{"formula": "Zr2Nb3Fe7", "sg": "No. 164", "xc": "PBEsol", "mean atomic volume [Å³/atom]": 13.9}
{"formula": "Ga3Br5", "sg": "No. 123", "xc": "r2SCAN+rVV10", "mean atomic volume [Å³/atom]": 26.8}
{"formula": "Al2MoO6", "sg": "No. 162", "case": "no spin", "xc": "r2SCAN", "mean atomic volume [Å³/atom]": 9.3}
{"formula": "CuPt2ScO6", "sg": "P-1", "xc": "r2SCAN", "mean atomic volume [Å³/atom]": 11.2}
{"formula": "CoNi2In5", "sg": "No. 21", "xc": "r2SCAN", "mean atomic volume [Å³/atom]": 18.1}
{"formula": "Sr2YBiSe5", "sg": "Pnma", "xc": "r2SCAN", "mean atomic volume [Å³/atom]": 29.5}
{"formula": "Mn14CoGe", "sg": "No. 221", "xc": "r2SCAN", "mean atomic volume [Å³/atom]": 14.4}
{"formula": "ZnSbSe", "sg": "No. 160", "xc": "r2SCAN+D4", "mean atomic volume [Å³/atom]": 26.1}
{"formula": "NaCa6NiGe2O12", "sg": "R32", "xc": "r2SCAN", "mean atomic volume [Å³/atom]": 11.8}
{"formula": "Cu5RuO4", "sg": "No. 10", "xc": "r2SCAN", "mean atomic volume [Å³/atom]": 11.5}
{"formula": "CaNb4Pd2", "sg": "No. 65", "xc": "r2SCAN", "mean atomic volume [Å³/atom]": 18.3}
{"formula": "Cu5AlO4", "sg": "No. 5", "xc": "r2SCAN", "mean atomic volume [Å³/atom]": 13.1}